Simulation summary

An In atom (bonded to 6 O; 2.77 Å from the defect) at an O vacancy holding two H (charge 0; as two H on metals; the missing O was bonded to 1 In and 2 Ga; nearest metals Ga at 2.0 Å, Ga at 2.2 Å, In at 2.3 Å, Ga at 2.8 Å and Ga at 3.5 Å) in amorphous oxide of In and Ga in the atomic ratio 1:2 was studied in HSE06 on r²SCAN geometries (remark: such values missed their lab check, which had only other elements; a learned potential made the glass), where its ¹¹⁵In quadrupole coupling C_Q (eQV_zz/h) equals -214 MHz.
An In atom (bonded to 5 O; 3.86 Å from the defect) at interstitial H (charge -1; as a hydroxyl; nearest metals In at 2.7 Å, In at 2.8 Å, In at 2.8 Å, In at 3.0 Å and In at 3.0 Å) in amorphous In-Ga-Zn oxide (In:Ga:Zn = 10:1:1) was studied in LAK on r²SCAN geometries (remark: such values missed their lab check, which had only other elements; a learned potential made the glass; metals trap two of the electrons, and in HSE06 such forms are almost never as stable as charge +1; includes a lasting rearrangement of the glass), where its ¹¹⁵In quadrupole coupling C_Q (eQV_zz/h) equals 229 MHz.
An In atom (bonded to 6 O; 2.68 Å from the defect) at interstitial H (charge +1; as a hydroxyl; nearest metals In at 2.5 Å, In at 2.6 Å, In at 2.7 Å, Ga at 2.7 Å and Zn at 3.0 Å) in amorphous phase of In-Ga-Zn-O with 5:1:6 cation stoichiometry was studied in LAK on r²SCAN geometries (remark: such values missed their lab check, which had only other elements; a learned potential made the glass; the sign means little, as η is near 1), where its ¹¹⁵In quadrupole coupling C_Q (eQV_zz/h) equals -136 MHz.
Within HSE06 on r²SCAN geometries, an In atom (bonded to 5 O; 3.19 Å from the defect) at an O vacancy (charge +2; the missing O was bonded to 2 In, 1 Ga and 1 Zn; nearest metals In at 2.1 Å, Ga at 2.2 Å, In at 2.3 Å, Zn at 2.6 Å and In at 3.2 Å) in amorphous phase of In-Ga-Zn-O with 2:3:1 cation stoichiometry (remark: such values missed their lab check, which had only other elements; a learned potential made the glass) is found to have a ¹¹⁵In quadrupole coupling C_Q (eQV_zz/h) of 256 MHz.
An In atom (bonded to 6 O; to 5 O without the defect; 2.98 Å from the defect) at interstitial H (charge -1; as a hydroxyl; nearest metals Zn at 2.3 Å, Zn at 2.4 Å, Ga at 2.6 Å, Zn at 2.6 Å and In at 3.0 Å) in amorphous In-Ga-Zn oxide (In:Ga:Zn = 1:3:6) was studied in LAK on r²SCAN geometries (remark: such values missed their lab check, which had only other elements; a learned potential made the glass; metals trap two of the electrons, and in HSE06 such forms are almost never as stable as charge +1; includes a lasting rearrangement of the glass; the sign means little, as η is near 1), where its ¹¹⁵In quadrupole coupling C_Q (eQV_zz/h) equals 255 MHz.
An In atom (bonded to 4 O; to 5 O without the defect; 2.30 Å from the defect) at an O vacancy (charge 0; the missing O was bonded to 4 In; nearest metals In at 1.9 Å, In at 2.1 Å, In at 2.3 Å, In at 2.8 Å and In at 3.9 Å) in non-crystalline In$_2$O$_3$ was studied in HSE06 on r²SCAN geometries (remark: such values missed their lab check, which had only other elements; a learned potential made the glass; the structure isn't a minimum in HSE06; it may ionize in a larger cell), where its ¹¹⁵In quadrupole coupling C_Q (eQV_zz/h) equals -240 MHz.
An In atom (bonded to 5 O at 2.08 to 2.23 Å) in amorphous phase of In-Ga-Zn-O with 3:1:1 cation stoichiometry (defect-free, melt-quenched sample 7) was studied in DFT-r2SCAN (remark: such values missed their lab check, which had only other elements; a learned potential made the glass; the sign means little, as η is near 1), where its ¹¹⁵In quadrupole coupling C_Q (eQV_zz/h) equals 152 MHz and its quadrupolar asymmetry equals 0.96.
An In atom (bonded to 6 O; to 5 O without the defect; 3.85 Å from the defect) at an O vacancy (charge 0; the missing O was bonded to 2 In and 2 Ga; nearest metals In at 1.7 Å, Ga at 1.7 Å, In at 2.1 Å, Ga at 2.9 Å and Ga at 3.6 Å) in amorphous oxide of In and Ga in the atomic ratio 2:1 was studied in HSE06 on r²SCAN geometries (remark: such values missed their lab check, which had only other elements; a learned potential made the glass; includes a lasting rearrangement of the glass), where its ¹¹⁵In quadrupole coupling C_Q (eQV_zz/h) equals 115 MHz.
An In atom (neighbours O at 2.00, 2.03, 2.11 and 2.14 Å; nearest metal In at 3.24 Å; 3.63 Å from the defect) at interstitial H (charge +1; as a hydroxyl; nearest metals Ga at 2.4 Å, Zn at 2.5 Å, Ga at 2.8 Å, Zn at 2.9 Å and Ga at 3.1 Å) in amorphous In-Ga-Zn oxide (In:Ga:Zn = 3:2:1) was studied in HSE06 on r²SCAN geometries (remark: such values missed their lab check, which had only other elements; a learned potential made the glass; the sign means little, as η is near 1), where its ¹¹⁵In quadrupole coupling C_Q (eQV_zz/h) equals -431 MHz and its quadrupolar asymmetry equals 1.
An In atom (neighbours O at 2.07, 2.09, 2.14 and 2.24 Å; H at 1.80 Å; nearest metal Zn at 2.92 Å; 1.8 Å from the defect) at interstitial H (charge -1; as H on metal; nearest metals In at 1.8 Å, In at 1.9 Å, Zn at 2.8 Å, Ga at 2.9 Å and Zn at 3.2 Å) in amorphous In-Ga-Zn oxide (In:Ga:Zn = 5:1:3) was studied in DFT-r2SCAN (remark: such values missed their lab check, which had only other elements; a learned potential made the glass; usually not the lowest form at this charge), where its ¹¹⁵In quadrupole coupling C_Q (eQV_zz/h) equals -187 MHz and its quadrupolar asymmetry equals 0.13.
An In atom (bonded to 5 O; 3.13 Å from the defect) at an O vacancy with two H 4.3 Å away (charge 0; as two H on metals; the missing O was bonded to 4 In; the metals nearest to the vacant site are In at 2.2 Å, In at 2.7 Å, In at 2.7 Å, In at 2.9 Å and Zn at 3.0 Å) in amorphous oxide of In and Zn in the atomic ratio 1:2 was studied in DFT-r2SCAN (remark: such values missed their lab check, which had only other elements; a learned potential made the glass; includes a lasting rearrangement of the glass), where its ¹¹⁵In quadrupole coupling C_Q (eQV_zz/h) equals -314 MHz and its quadrupolar asymmetry equals 0.45.
An In atom (bonded to 6 O; 3.80 Å from the defect) at an O vacancy (charge 0; the missing O was bonded to 2 In, 1 Ga and 1 Zn; nearest metals Zn at 1.7 Å, Ga at 1.7 Å, In at 2.4 Å, In at 2.4 Å and Ga at 3.3 Å) in amorphous In-Ga-Zn oxide (In:Ga:Zn = 4:1:1) was studied in LAK on r²SCAN geometries (remark: such values missed their lab check, which had only other elements; a learned potential made the glass), where its ¹¹⁵In quadrupole coupling C_Q (eQV_zz/h) equals -183 MHz.
An In atom (bonded to 6 O; 2.62 Å from the defect) at interstitial H (charge +1; as a hydroxyl; nearest metals Zn at 2.5 Å, Zn at 2.5 Å, In at 2.6 Å, In at 2.7 Å and In at 2.8 Å) in amorphous phase of In-Ga-Zn-O with 1:3:2 cation stoichiometry was studied in LAK on r²SCAN geometries (remark: such values missed their lab check, which had only other elements; a learned potential made the glass; the sign means little, as η is near 1), where its ¹¹⁵In quadrupole coupling C_Q (eQV_zz/h) equals -142 MHz.
An In atom (bonded to 6 O; 2.65 Å from the defect) at interstitial H (charge +1; as a hydroxyl; nearest metals Zn at 2.3 Å, Ga at 2.5 Å, Ga at 2.6 Å, In at 2.6 Å and In at 2.9 Å) in amorphous phase of In-Ga-Zn-O with 2:1:3 cation stoichiometry was studied in LAK on r²SCAN geometries (remark: such values missed their lab check, which had only other elements; a learned potential made the glass), where its ¹¹⁵In quadrupole coupling C_Q (eQV_zz/h) equals 212 MHz.
An In atom (bonded to 6 O; 3.66 Å from the defect) at interstitial H (charge -1; as a hydroxyl; nearest metals Zn at 2.2 Å, Ga at 2.2 Å, In at 2.7 Å, Zn at 2.8 Å and Ga at 3.1 Å) in amorphous phase of In-Ga-Zn-O with 1:2:1 cation stoichiometry was studied in HSE06 on r²SCAN geometries (remark: such values missed their lab check, which had only other elements; a learned potential made the glass; metals trap two of the electrons, and in HSE06 such forms are almost never as stable as charge +1), where its ¹¹⁵In quadrupole coupling C_Q (eQV_zz/h) equals -114 MHz.
Within DFT-r2SCAN, an In atom (bonded to 4 O; to 5 O without the defect; 2.03 Å from the defect) at an O vacancy (charge +2; the missing O was bonded to 3 In; nearest metals In at 2.0 Å, In at 2.5 Å, In at 3.4 Å, In at 3.5 Å and In at 3.7 Å) in amorphous oxide of In and Zn in the atomic ratio 2:1 (remark: such values missed their lab check, which had only other elements; a learned potential made the glass) is found to have a ¹¹⁵In quadrupole coupling C_Q (eQV_zz/h) of 350 MHz and a quadrupolar asymmetry of 0.57.